Simulation summary

Formula & Space group & System & Method & Remark & Result & measured \\
\hline
InAlO3 (10-10) & P63/mmc & 8.5-Å-thick slab & PBEsol & - & mean nearest-neighbour distance 1.905 Å; slab thickness between the outermost nuclei 7.662 Å; shortest interatomic distance 1.749 Å & - \\
WMoSe2Te2 & P3m1 & Bi incorporated on the Se sublattice (Bi_Se) (site 1 of 4), substituted fraction x = 1/16 & HSE06 & doubtful & net spin magnetisation per cell 0.443 μ_B; largest local magnetic moment (spin contribution) 0.083 μ_B & - \\
ε-FeSi (001) & P213 & 11.0-Å-thick slab & SCAN & doubtful & work function Φ 4.65 eV & - \\
ordered Mg0.5Cd0.5F2 & P4/mmm & - & PBEsol & - & m_e* 0.44 mₑ & - \\
V2N3 (10-10) & P-3m1 & 7.2-Å-thick slab & PET-OMAD-S (machine-learned potential) & - & surface energy γ 2.35 J/m2 & - \\
CoPtAl2 (110) & P4/mmm & 6.4-Å-thick slab & PBE & - & magnetic moment per atom 0.06 Bohr magnetons per atom & - \\
L11 PtPd (11-20) & R-3m & 9.8-Å-thick slab & EAM (force field) & - & surface energy γ 2.21 J/m2 & - \\
InGa2P2As & Imm2 & - & PET-MAD-S 1.6 (machine-learned potential) & - & Debye temperature from elastic wave velocities 338.0 K & - \\
zinc-blende ZnS & F-43m & (110) surface, 7.6 Å film & r²SCAN & - & mean nearest-neighbour distance 2.273 Å; slab thickness between the outermost nuclei 6.004 Å; shortest interatomic distance 2.256 Å & - \\
PtPdSi2 (010) & P21/m & 3.6-Å-thick slab & vdW-DF-cx & - & work function Φ 5.01 eV & - \\
Ga10P8SbAs & Pm & - & LDA & doubtful: it includes the strain energy of another functional's geometry & formation energy referenced to the R3m phases of Ga5P4As and Ga5P4Sb 1.076 meV per atom & - \\
fluorite CdF2 (111) & Fm-3m & 6.2-Å-thick slab & rVV10 & - & electron affinity χ 5.24 eV & CdF2 (fluorite, Fm-3m): electron affinity 4 eV (single crystal, photoemission yield) \\